Task: estimate the r2SCAN result for Pt2 Si2 Y1 in #139.
Answer: field gradient Vzz (Pt) -3.74 ×10²¹ V/m², field gradient's asymmetry (Pt) 0.00 and field gradient Vzz (Si) 0.22 ×10²¹ V/m²

Task: estimate the r2SCAN result for Gd3 Hg2 Ni2 in #65.
Answer: field gradient Vzz (Hg) -12.4 ×10²¹ V/m² and field gradient's asymmetry (Hg) 0.31

Q: What does r²SCAN+rVV10 give for BaAuScTe3 in Pnma?
A: The field gradient Vzz (Au) is 2.76 ×10²¹ V/m² and the field gradient's asymmetry (Au) is 0.71.

Task: estimate the r2SCAN result for Au1 Nb2 Pt1 in #65.
Answer: field gradient Vzz (Au) -16.5 ×10²¹ V/m², field gradient's asymmetry (Au) 0.29, quadrupole coupling size (Au) 219 MHz and highest NQR line (Au) 111 MHz

Task: estimate the r2SCAN result for Ag1 Ba4 P1 in #123.
Answer: field gradient Vzz (Ba) 4.63 ×10²¹ V/m², field gradient's asymmetry (Ba) 0.53, quadrupole coupling size (Ba) 26.4 MHz, highest NQR line (Ba) 13.8 MHz, field gradient Vzz (Ag) -1.74 ×10²¹ V/m² and field gradient's asymmetry (Ag) 0.00

Task: estimate the r2SCAN result for SrAuGe in P-6m2.
Answer: field gradient Vzz (Au) 37.5 ×10²¹ V/m² and field gradient's asymmetry (Au) 0.00

Task: estimate the r²SCAN+rVV10 result for Au1 F6 Ir1 in #2.
Answer: field gradient Vzz (Au) -18.4 ×10²¹ V/m², field gradient's asymmetry (Au) 0.38, quadrupole coupling size (Au) 244 MHz, highest NQR line (Au) 125 MHz, field gradient Vzz (Ir) -27.9 ×10²¹ V/m² and field gradient's asymmetry (Ir) 0.77

Q: What does r2SCAN give for HgZn3O4 in Pmn21?
A: The field gradient Vzz (Hg) is 2.85 ×10²¹ V/m², the field gradient's asymmetry (Hg) is 0.21, the quadrupole coupling size (Hg) is 26.7 MHz and the highest NQR line (Hg) is 13.4 MHz.

Q: What does r2SCAN give for LaPt4Bi in F-43m?
A: The field gradient Vzz (Pt) is -27.8 ×10²¹ V/m² and the field gradient's asymmetry (Pt) is 0.00.

Q: What does r2SCAN give for IrCu2Ga8 in C2/m?
A: The field gradient Vzz (Ir) is -3.99 ×10²¹ V/m², the field gradient's asymmetry (Ir) is 0.81, the quadrupole coupling size (Ir) is 78.8 MHz, the highest NQR line (Ir) is 43.5 MHz and the field gradient's asymmetry (Cu) is 0.62.

Task: estimate the r2SCAN result for Ir1 Pt1 Sc2 in #123.
Answer: field gradient Vzz (Ir) -10.2 ×10²¹ V/m² and field gradient's asymmetry (Ir) 0.00

Task: estimate the r2SCAN result for Mg2RhPt in P4/mmm.
Answer: field gradient Vzz (Pt) 7.74 ×10²¹ V/m² and field gradient's asymmetry (Pt) 0.00

Q: What does r2SCAN give for Au1 Nb1 V1 in #42?
A: The field gradient Vzz (Au) is -14.8 ×10²¹ V/m², the field gradient's asymmetry (Au) is 0.85, the quadrupole coupling size (Au) is 196 MHz and the highest NQR line (Au) is 109 MHz.

Task: estimate the r²SCAN+rVV10 result for AuBiSb2 in C2/m.
Answer: field gradient Vzz (Au) -14.7 ×10²¹ V/m², field gradient's asymmetry (Au) 0.47, quadrupole coupling size (Au) 194 MHz, highest NQR line (Au) 100 MHz and field gradient's asymmetry (Bi) 0.07

Q: What does r2SCAN give for Au2 Y1 Zn1 in #166?
A: The field gradient Vzz (Au) is 15.6 ×10²¹ V/m², the field gradient's asymmetry (Au) is 0.00, the quadrupole coupling size (Au) is 207 MHz and the highest NQR line (Au) is 103 MHz.

Task: estimate the r2SCAN result for Ir2 Mg1 Y3 in #123.
Answer: field gradient Vzz (Ir) -5.07 ×10²¹ V/m² and field gradient's asymmetry (Ir) 0.00

Q: What does r2SCAN give for Mo1 Ni1 Pt6 in #123?
A: The field gradient Vzz (Mo) is 0.96 ×10²¹ V/m², the quadrupole coupling size (Mo) is 0.508 MHz and the highest NQR line (Mo) is 0.152 MHz.

Q: What does r2SCAN give for Fe1 Mo1 Pt1 Rh1 in #119?
A: The field gradient Vzz (Mo) is 1.69 ×10²¹ V/m², the quadrupole coupling size (Mo) is 0.900 MHz and the highest NQR line (Mo) is 0.270 MHz.

Task: estimate the r²SCAN+rVV10 result for Bi12 Ca1 Ir4 in #204.
Answer: field gradient Vzz (Ir) 1.08 ×10²¹ V/m², field gradient's asymmetry (Ir) 0.00, quadrupole coupling size (Ir) 21.3 MHz and highest NQR line (Ir) 10.6 MHz

Task: estimate the r²SCAN+rVV10 result for Au1 Br2 Cl6 Cs1 in #1.
Answer: field gradient Vzz (Au) -2.23 ×10²¹ V/m² and field gradient's asymmetry (Au) 0.66

Q: What does r2SCAN give for H7 K3 Os1 in #42?
A: The field gradient Vzz (Os) is -14.0 ×10²¹ V/m², the field gradient's asymmetry (Os) is 0.11, the quadrupole coupling size (Os) is 292 MHz and the highest NQR line (Os) is 146 MHz.

Task: estimate the r2SCAN result for Au1 Pt1 W1 in #129.
Answer: field gradient Vzz (W) -3.42 ×10²¹ V/m², field gradient Vzz (Pt) 1.24 ×10²¹ V/m², field gradient's asymmetry (Pt) 0.00, field gradient Vzz (Au) 6.81 ×10²¹ V/m² and field gradient's asymmetry (Au) 0.00

Task: estimate the r2SCAN result for Au1 Nb2 Pd9 in #123.
Answer: field gradient Vzz (Au) 4.24 ×10²¹ V/m², field gradient's asymmetry (Au) 0.00, quadrupole coupling size (Au) 56.1 MHz and highest NQR line (Au) 28.1 MHz

Q: What does r2SCAN give for Ir1 Ni1 Rh3 in #2?
A: The field gradient Vzz (Ir) is 2.70 ×10²¹ V/m² and the field gradient's asymmetry (Ir) is 0.78.

Task: estimate the r²SCAN+rVV10 result for TlHgICl2 in P21/m.
Answer: field gradient Vzz (Tl) -4.06 ×10²¹ V/m², field gradient Vzz (Hg) 32.1 ×10²¹ V/m², field gradient's asymmetry (Hg) 0.87, quadrupole coupling size (Hg) 301 MHz and highest NQR line (Hg) 168 MHz

Q: What does r2SCAN give for CaScAu2Ga2 in P-3m1?
A: The field gradient Vzz (Au) is 32.9 ×10²¹ V/m², the field gradient's asymmetry (Au) is 0.00, the quadrupole coupling size (Au) is 435 MHz and the highest NQR line (Au) is 218 MHz.

Task: estimate the r2SCAN result for Al3 Sc1 Y5 in #189.
Answer: field gradient Vzz (Sc) -0.61 ×10²¹ V/m², field gradient's asymmetry (Sc) 0.00, quadrupole coupling size (Sc) 3.23 MHz and highest NQR line (Sc) 0.693 MHz

Q: What does r2SCAN give for Cu1 Pt1 Y2 in #26?
A: The field gradient Vzz (Pt) is -21.2 ×10²¹ V/m² and the field gradient's asymmetry (Pt) is 0.75.

Q: What does r2SCAN give for Al5 Pt1 Sc6 in #65?
A: The field gradient Vzz (Pt) is -4.51 ×10²¹ V/m² and the field gradient's asymmetry (Pt) is 0.49.

Task: estimate the r2SCAN result for Ir1 La3 Pd1 Rh1 Sn3 in #174.
Answer: field gradient Vzz (Ir) 47.1 ×10²¹ V/m², field gradient's asymmetry (Ir) 0.00, quadrupole coupling size (Ir) 929 MHz and highest NQR line (Ir) 464 MHz

Task: estimate the r²SCAN+rVV10 result for Cl9 Hg2 Mg1 Rb3 in #164.
Answer: field gradient Vzz (Hg) -0.49 ×10²¹ V/m² and field gradient's asymmetry (Hg) 0.00

Task: estimate the r2SCAN result for Au1 In2 Pd9 in #123.
Answer: field gradient Vzz (Au) 1.27 ×10²¹ V/m², field gradient's asymmetry (Au) 0.00, quadrupole coupling size (Au) 16.9 MHz and highest NQR line (Au) 8.43 MHz